Simulation summary

According to DFT (r2SCAN), interstitial H (H_i) in Pd3Bi (Pmma) has a binding energy of a single interstitial H atom of -0.16 eV, a change in cell volume induced by one extra hydrogen atom of 4.9 Å³ and a net cell magnetic moment change ΔM for one added H atom of 0.00 μB.
At the DFT (r2SCAN) level, interstitial H (H_i) in MgZr4N5 (I4/m) shows a binding energy of a single interstitial H atom of -1.54 eV, a change in cell volume induced by one extra hydrogen atom of 3.3 Å³ and a net cell magnetic moment change ΔM for one added H atom of 0.00 μB.
At the r2SCAN+rVV10 level, interstitial H (H_i) in PrCd2Sn (P4/mmm) (remark: 4f moments left out) shows a binding energy of a single interstitial H atom of -0.04 eV, a change in cell volume induced by one extra hydrogen atom of 2.9 Å³ and a net cell magnetic moment change ΔM for one added H atom of 0.00 μB.
At the DFT (r2SCAN) level, interstitial H (H_i) in Sr2LaPt (Pnma) shows a binding energy of a single interstitial H atom of 1.05 eV, a change in cell volume induced by one extra hydrogen atom of 28.2 Å³ and a net cell magnetic moment change ΔM for one added H atom of -1.49 μB.
At the DFT (r2SCAN) level, interstitial H (H_i) in Ni2Si3 (P63/mmc) shows a binding energy of a single interstitial H atom of -0.90 eV, a change in cell volume induced by one extra hydrogen atom of 4.8 Å³ and a net cell magnetic moment change ΔM for one added H atom of 0.00 μB.
According to DFT (r2SCAN), interstitial H (H_i) in NaLi2In6 (Immm) has a binding energy of a single interstitial H atom of -0.26 eV, a change in cell volume induced by one extra hydrogen atom of 14.4 Å³ and a net cell magnetic moment change ΔM for one added H atom of 0.00 μB.
According to DFT (r2SCAN), interstitial H (H_i) in Pd5Pt3 (R-3m) has a binding energy of a single interstitial H atom of -0.04 eV, a change in cell volume induced by one extra hydrogen atom of 3.1 Å³ and a net cell magnetic moment change ΔM for one added H atom of -1.07 μB.
At the DFT (r2SCAN) level, interstitial H (H_i) in Mo2GaC MAX phase (P63/mmc) shows a binding energy of a single interstitial H atom of -0.68 eV, a change in cell volume induced by one extra hydrogen atom of 3.3 Å³ and a net cell magnetic moment change ΔM for one added H atom of 0.00 μB.
According to DFT (r2SCAN), interstitial H (H_i) in CrB-type scandium monosilicide has a binding energy of a single interstitial H atom of 0.19 eV, a change in cell volume induced by one extra hydrogen atom of 0.1 Å³ and a net cell magnetic moment change ΔM for one added H atom of 0.00 μB.
According to DFT (r2SCAN), interstitial H (H_i) in LaPtGa2 (Cmcm) has a binding energy of a single interstitial H atom of 0.50 eV, a change in cell volume induced by one extra hydrogen atom of 0.4 Å³ and a net cell magnetic moment change ΔM for one added H atom of 0.00 μB.
At the DFT (r2SCAN) level, interstitial H (H_i) in CaCu4Zn8 (I4/mmm) shows a binding energy of a single interstitial H atom of -0.32 eV, a change in cell volume induced by one extra hydrogen atom of 2.4 Å³ and a net cell magnetic moment change ΔM for one added H atom of 0.00 μB.
At the DFT (r2SCAN) level, interstitial H (H_i) in LaNi2ZnAl4 (Immm) shows a binding energy of a single interstitial H atom of 0.20 eV, a change in cell volume induced by one extra hydrogen atom of 3.2 Å³ and a net cell magnetic moment change ΔM for one added H atom of 0.00 μB.
According to DFT (r2SCAN), interstitial H (H_i) in Ni5Ge2 (P63cm) has a binding energy of a single interstitial H atom of -0.35 eV, a change in cell volume induced by one extra hydrogen atom of 2.6 Å³ and a net cell magnetic moment change ΔM for one added H atom of 0.00 μB.
At the DFT (r2SCAN) level, interstitial H in V2GaC (P63/mmc) shows a binding energy of a single interstitial H atom of -0.54 eV, a change in cell volume induced by one extra hydrogen atom of 1.3 Å³ and a net cell magnetic moment change ΔM for one added H atom of 0.00 μB.
According to DFT (r2SCAN), interstitial H in ScPtIn (P-62m) has a binding energy of a single interstitial H atom of 0.20 eV, a change in cell volume induced by one extra hydrogen atom of 1.0 Å³ and a net cell magnetic moment change ΔM for one added H atom of 0.00 μB.
At the DFT (r2SCAN) level, interstitial H (H_i) in kanonaite (MnAlSiO5) shows a binding energy of a single interstitial H atom of -0.39 eV, a change in cell volume induced by one extra hydrogen atom of 3.5 Å³ and a net cell magnetic moment change ΔM for one added H atom of 1 μB.